DFT results

* bare Ir(111) surface, surface Ir atom (bonded to 9 Ir, and to 2 C of the adsorbate; 0.1 Å above the adsorbate-free surface's top heavy atom; one of 2 alike) beside intact adsorbed aniline, θ = 0.98 nm⁻²: PBEsol ΔSCF on r²SCAN+rVV10 geometries (remark: its lab check passed, but had no case like this) binding energy of the Ir 4f7/2 photoemission line (zero at the Fermi level, calibrated using one measured line) 60.65 eV, Ir 4f7/2 binding energy shift relative to the substrate peak -0.16 eV